We ran r2SCAN on Cd5S4Se (No. 82) and found that its V/N is 26.0 Å³ per atom.

When wurtzite-stannite copper zinc silicon sulfide is calculated with LDA (remark: doubtful: it includes the strain energy of another functional's geometry), the formation energy per atom is -0.65 eV per atom.

We ran PET-MAD-S 1.6 (machine-learned potential) on Cl substituting for Se (site 4 of 6) in CaAsSe3 (P1) (1 in 18) (remark: doubtful: the cell, or its vacuum, may be too small for this result) and found that its substitutional energy is -1.10 eV.

When Ag2CrF8Ga (No. 65) is calculated with PET-OMat-S (machine-learned potential), the V/N is 15.1 Å³ per atom.

When C3Si12Sn (No. 42) is calculated with HSE06, the calculated bandgap energy is 0.46 eV.

When a (10-10) slab of CSbTi2 (No. 194) (13.9 Å thick) is calculated with PBEsol, the DOS within ~0.2 eV of E_F is 0.788 states/eV per atom.

We ran HSE06 on a (11-20) slab of Br2HK (No. 194) (5.1 Å thick) and found that its surface formation energy is 0.08 J/m^2.

We ran PBEsol on the neutral O vacancy (V_O) (6-fold site) in Li2MgO4Ti (No. 119) (relative to the pure elements, supercell of 40 atoms) (remark: doubtful) and found that its energy of formation is 5.87 eV.